Computed values

rev-vdW-DF2//r²SCAN+rVV10 gives the reaction O-GaMe2* + iPrOH → O-GaMe(OiPr)* + CH4 (co-reactant's ligand exchange; following O-H* + GaMe3 → O-GaMe2* + CH4; the grafted Ga is bonded to one O and one OH of the surface) on α-cristobalite SiO2(101) with 4.9 single silanols per nm² (1.63 nm² cell) (remark: r2SCAN+rVV10 missed its lab check on barriers) a reaction barrier with respect to the adsorbed initial state of 1.12 eV, a ΔETS (vs. separated reactants) of 0.17 eV and a ΔE‡_rev (adsorbed products → TS) of 1.03 eV.